CoCu7 (010) surface in P21/m, No. 11, thickness t = 5.0 Å; r2SCAN meta-GGA (remark: doubtful: the cell isn't fully relaxed); γ_surf 1.86 J/m2
NbW3S6Se2 in P3m1, No. 156, neutral V_Nb, simulation box of 48 atoms; r2SCAN+D3(BJ); electronic DOS in a window of about ±0.4 eV centered on the Fermi energy 0.147 states/eV per atom